r²SCAN run on tetragonal V2CrPd (P4/mmm) finished: reflectance (450 nm) = 56 %, reflectance (550 nm) = 57 %, reflectance (633 nm) = 54 %, reflectance (650 nm) = 54 %
r²SCAN run on monoclinic Y2Ir2Si (C2/c) finished: reflectance (450 nm) = 42 %, reflectance (550 nm) = 42 %, reflectance (633 nm) = 49 %, reflectance (650 nm) = 50 %